First-principles data

Crystal; System; Functional; Remark; ETS relative to the separated reactants [eV]; Ea from the adsorbed state [eV]
amorphous HfO2 with 6.7 OH per nm²; "reaction [C2H2N3]* + HfCp(NMe2)3 → NMe2* + [C2H2N3]Hf(C5H5)(NMe2)2* (HfCp(NMe2)3 = (cyclopentadienyl)tris(dimethylamido)hafnium) at a full inhibitor layer of 1,2,4-triazole (bound by triazole + OH* → C2H2N3* + H2O; 4.2 per nm²), less one molecule per cell,, 1.19 nm² cell"; r2SCAN+rVV10; "not checked against measurements; an unconfirmed saddle; one patch of a glass that a learned potential made"; 0.42; 1.43